rhombohedral Cu7GaCr6O14 in R-3, rhombohedral
functional: r2SCAN+U
remark: the magnetic order is undecided
maximum local magnetic moment: 2.44 Bohr magnetons
magnetization: 0.00 T
ferromagnetic stabilization energy relative to the lowest competing magnetic order: -6 meV per magnetic atom

AlVSeS3 in P1
functional: r2SCAN+rVV10
remark: the magnetic order is undecided
maximum local magnetic moment: 2.29 Bohr magnetons
magnetization: 0.02 T

orthorhombic LaV3SiBi in Amm2, orthorhombic
functional: DFT-r2SCAN
remark: the magnetic order is undecided
maximum local magnetic moment: 1.34 Bohr magnetons
magnetization: 0.06 T
Fermi-level spin polarization magnitude: 5 %
ferromagnetic stabilization energy relative to the lowest competing magnetic order: -2 meV per magnetic atom

orthorhombic Mn2Co4Ga in Pmmn, orthorhombic
functional: DFT-r2SCAN
maximum local magnetic moment: 3.30 Bohr magnetons
magnetization: 1.64 T
Fermi-level spin polarization magnitude: 8 %
ferromagnetic stabilization energy relative to the lowest competing magnetic order: 9 meV per magnetic atom

tetragonal Mn6RuSn in P4/m, tetragonal
functional: DFT-r2SCAN
maximum local magnetic moment: 3.71 Bohr magnetons
magnetization: 0.00 T
Fermi-level spin polarization magnitude: 0.00 %
ferromagnetic stabilization energy relative to the lowest competing magnetic order: -167.7 meV per magnetic atom

AgFe2CrOF8 in Pnma
functional: r2SCAN+U
maximum local magnetic moment: 3.96 Bohr magnetons
magnetization: 0.00 T
ferromagnetic stabilization energy relative to the lowest competing magnetic order: -119 meV per magnetic atom

tetragonal Co2FeRuS5 in I-4, tetragonal
functional: r2SCAN+rVV10
maximum local magnetic moment: 3.15 Bohr magnetons
magnetization: 0.06 T
Fermi-level spin polarization magnitude: 47 %

triclinic YBiCoS5 in P1, triclinic
functional: r2SCAN+rVV10
remark: the magnetic order is undecided
maximum local magnetic moment: 1.04 Bohr magnetons
magnetization: 0.07 T
Fermi-level spin polarization magnitude: 97 %
ferromagnetic stabilization energy relative to the lowest competing magnetic order: 0.0 meV per magnetic atom

orthorhombic Yb2MoN4 in Pnma, orthorhombic
functional: DFT-r2SCAN
remark: the magnetic order is undecided
maximum local magnetic moment: 0.83 Bohr magnetons
magnetization: 0.00 T
ferromagnetic stabilization energy relative to the lowest competing magnetic order: -1 meV per magnetic atom

tetragonal Sr2YFe3O8 in P4/mmm, tetragonal
functional: r2SCAN+U
maximum local magnetic moment: 3.83 Bohr magnetons
magnetization: 0.00 T
ferromagnetic stabilization energy relative to the lowest competing magnetic order: -279 meV per magnetic atom

BiCrBPTe6 in Pca21
functional: r2SCAN+rVV10
maximum local magnetic moment: 2.84 Bohr magnetons
magnetization: 0.00 T
Fermi-level spin polarization magnitude: 0.00 %
ferromagnetic stabilization energy relative to the lowest competing magnetic order: -240 meV per magnetic atom

rhombohedral AlMo3O6 in R-3, rhombohedral
functional: DFT-r2SCAN
maximum local magnetic moment: 0.66 Bohr magnetons